Computed values

DFT-PBEsol run on Mn2CoSi3 (Cmmm), +4.5% uniaxial strain parallel to [100] finished: volume = 13.3 A^3/atom
CHGNet 0.3.0 (machine-learned potential) run on IrCr2SbO8 (Cmmm), -0.75% uniaxial strain along [001] finished: elastic strain energy = 0.469 meV per atom, uniaxial stress (tension positive) = -1.810 GPa
DFT-PBEsol run on hexasodium disilicate (Na6Si2O7) (P2/c), -1% biaxial strain parallel to (001) finished: conduction-band effective mass = 0.46 m_0
DFT-HSE06 run on Cu2ZnGeTe3Se (Cm), Cm ordering, 50% unlike pairs finished: theoretical E_gap = 0.40 eV
DFT-HSE06 run on Fe3Co3Pt2 (Fmmm), -2.25% equibiaxial strain in (010), other strain components zero finished: theoretical E_gap = 0.00 eV
DFT-r2SCAN run on Sn5Si4C3 (Pm) finished: mass density = 5.058 g/cc, average nearest-neighbor distance ⟨dNN⟩ = 2.075 angstrom, a = 6.822 angstrom, cell parameter along the b axis = 3.815 angstrom, lattice parameter c = 9.357 angstrom, angle β between the conventional lattice vectors a and c = 90.74 °
RS-DDH+SOC run on krypton (Kr) (Fm-3m), 8 GPa finished: theoretical E_gap = 10.82 eV; vs expt.: Kr (solid, Fm-3m) at ambient pressure: band gap 11.7 eV (20 K, optical absorption)
DFT-HSE06 run on Pb4SnS3Se2 (I4/mmm) finished: a = 4.259 angstrom, lattice parameter c = 30.11 angstrom, mass density = 7.306 g/cc, average nearest-neighbor distance ⟨dNN⟩ = 2.953 angstrom, shortest Sn–neighbor distance in the first coordination shell = 2.971 angstrom, maximum first-shell Sn–neighbour separation r_max = 3.012 angstrom